Calculated properties

SrCa2Pt2 (Cmc2_1, #36); DFT-r2SCAN; ρλ figure of merit along the worst transport axis 95.2 ×10⁻¹⁶ Ω m²